Hf5In (space group P4/mmm), (110) surface, 6.6 Å film
functional: GGA-PBEsol
density of states within about 0.2 eV of the Fermi level: 1.082 states/eV per atom